First-principles data

PBEsol run on KNa2BP2 in I4/mmm finished: formation energy = -0.30 eV/atom
r2SCAN run on TaNbNi in Ima2 finished: e-ph coupling constant = 0.653, electron mean free path at 300 K = 2.203 nm